Within PBE+D3, a nanosheet of CdBr2 (cadmium bromide) (bilayer, one layer rotated by 180°, Br over deeper-lying Br) is found to have a calculated lowest direct bandgap of 3.018 eV.